DFT results

At the r2SCAN level, GdYS3 in Pnma shows an average volume per atom of 21.9 Å^3/atom. At the r2SCAN level, Pt6Bi2As in C2/m shows a n(As 4s) per atom summed over filled states of 1.6, a mean energy of the filled arsenic 4s states measured from the Fermi level of -12.39 eV, a n(As 4p) per atom summed over filled states of 3.4 and a mean energy of the filled arsenic 4p states measured from the Fermi level of -5.42 eV.